derived from HSE06, and from the study of self-trapping (r2SCAN+rVV10, with the carrier's self-interaction removed), with any spin-orbit correction gives BaAl<sub>2</sub>Se<sub>4</sub> (Cccm, orthorhombic) a computed band gap, with any spin-orbit shift, less the depth of the self-trapped hole's level of 3.42 eV.
r2SCAN gives a (1-10) slab of β-bismuth tantalate a surface energy of 0.79 J/m2.